Calculated properties

Task: estimate the r2SCAN+D3(BJ) result for BiCaIMg in R-3m (remark: without LO-TO splitting).
Answer: top zone-centre optical mode 251 cm-1

Q: What does r2SCAN give for Ge2Pb in I41/amd?
A: The formation energy is 0.20 eV per atom.

Q: What does LDA give for MoS3Se5W3 in P3m1 (at 3 GPa)?
A: The calculated Eg^dir is 1.202 eV.

Q: What does PET-MAD-S 1.6 (machine-learned potential) give for Li2Ba2ZrS5 in C2/m?
A: The V/N is 23.6 Å^3/atom.

Q: What does LDA give for BiCsKScTe4 in P2/m (remark: doubtful)?
A: The hole conductivity effective mass (directional harmonic mean) is 0.465 m0.

Q: What does PBEsol give for Cu3KO2 in P2 (remark: without LO-TO splitting)?
A: The top zone-centre optical mode is 684 cm-1.

Task: estimate the PBEsol result for CdP2Si chalcopyrite.
Answer: c44 54.43 GPa, maximum phonon frequency at Γ (simulation cell) 476.3 cm-1, Hill-averaged Poisson ratio 0.290, polycrystalline longitudinal elastic wave velocity vl 5.840 km s⁻¹, polycrystalline shear wave velocity 3.174 km s⁻¹ and Debye temperature from elastic constants 382.4 K
Experimentally, it has a Debye temperature of 282 K (chalcopyrite).

Task: estimate the PET-OMat-S+D3(BJ) (machine-learned potential) result for AlAs3Ga3P in P3m1 (ε_biax = -1% in the (0001) plane).
Answer: ΔE vs. the undeformed cell 2.356 meV/atom and direction-averaged in-plane stress σip (positive for tension) -1.731 GPa

Q: What does LAK give for MoPt4 in I4/m?
A: The calculated energy gap is 0.00 eV.

Q: What does optB88-vdW give for ClF6Rb in R-3m?
A: The V/N is 15.3 Å^3/atom.

Task: estimate the LDA result for spinel MgO4V2 (uniaxial [001] strain of -0.8%) (remark: not the ground state).
Answer: net spin moment 0.55 μB/atom

Q: What does HSE06+D3(BJ) give for NSYZn in R-3m?
A: The formation energy is -1.08 eV per atom.

Q: What does rVV10 give for 2H-Se2W in P63/mmc?
A: The lowest q = 0 optical phonon frequency ν_opt (minus sign if imaginary) is 20.99 cm-1.

Q: What does LDA give for Mo3SSe2Te3 in P3m1 (remark: doubtful: it includes the strain energy of another functional's geometry)?
A: The formation energy is -0.31 eV per atom.

Task: estimate the PBEsol result for AgAlGeS4 in I-4.
Answer: me* 0.28 m0

Task: estimate the SCAN0 result for CaCsP in P4/nmm (ε_biax = -1% in the (001) plane).
Answer: calculated Eg^dir 3.457 eV

Task: estimate the PBEsol result for BrF4I3Rb4 in Amm2 (uniaxial [001] strain of +1%).
Answer: static k value 9.6

Task: estimate the EV93 result for AlGa3S4 in C2.
Answer: mean clamped-ion dielectric constant 7.188 and orientationally averaged refractive index in the long-wavelength limit 2.681

Task: estimate the N12 result for SSeTlY in P-6m2 (uniaxial [0001] strain of -1.2%).
Answer: mean clamped-ion dielectric constant 7.454, orientationally averaged refractive index in the long-wavelength limit 2.730 and birefringence Δn (ne − no) 0.100

Task: estimate the LDA result for eta-N2Ti3.
Answer: V/N 10.7 Å^3/atom

Task: estimate the PET-OMat-S (machine-learned potential) result for Hf3OTa in Pm-3m (uniaxial strain ∥ [110]: +4.5%, transverse dimensions constant) (remark: without LO-TO splitting).
Answer: top zone-centre optical mode 448 cm-1

Task: estimate the TASK result for Al2Bi3Ga2P in Amm2.
Answer: average DOS within approximately ±0.2 eV of the Fermi level 0.029 states/eV per atom

Task: estimate the rSCAN result for double perovskite Ba2ScNbO6 in Fm-3m.
Answer: calculated Eg^dir 3.225 eV

Task: estimate the PBEsol result for Li2O4Rb2Th in C2/m.
Answer: calculated Eg^dir 2.861 eV

Task: estimate the r2SCAN result for Si2Ta3Zr in Fmm2.
Answer: resistivity ρ at 300 K 33.3 micro-ohm cm

Q: What does PBEsol give for HfSi2Zr in Amm2?
A: The average DOS within approximately ±0.2 eV of the Fermi level is 0.255 states/eV per atom, the mean Fermi velocity ⟨vF⟩ is 5.046 10⁵ m/s, the polycrystalline shear modulus in the Voigt-Reuss-Hill approximation is 97.91 GPa, the VRH Young's modulus is 243.0 GPa, the Drude plasma energy ħω_p averaged over directions is 3.633 eV and the ρ0λ averaged over transport directions is 23.80 10⁻¹⁶ Ω m².

Q: What does AM05 give for Ga2BiSb in P-4m2?
A: The V/N is 30.3 Å^3/atom.

Q: What does M06 give for Mg2O3Zn in P-6m2 (+2% equibiaxial strain in (0001), other strain components zero)?
A: The calculated Eg^dir is 4.767 eV.

Q: What does PET-OMAD-S (machine-learned potential) give for AsBiNbTa in Pmm2 (remark: without LO-TO splitting)?
A: The top zone-centre optical mode is 252 cm-1.

Q: What does PBEsol give for AlCNb2 in R3m?
A: The resistivity ρ at 300 K is 16.1 micro-ohm cm.
Experiment gives AlCNb2 (P63/mmc) a resistivity of 29 μΩ cm (300 K).

Task: estimate the r2SCAN+SOC result for ScZrW4 in F-43m.
Answer: average DOS within approximately ±0.2 eV of the Fermi level 0.610 states/eV per atom

Q: What does r2SCAN give for ScBiO3 in Cc (-3% biaxial strain in the (001) plane)?
A: The ΔE vs. the undeformed cell is 13.57 meV/atom and the direction-averaged in-plane stress σip (positive for tension) is -5.496 GPa.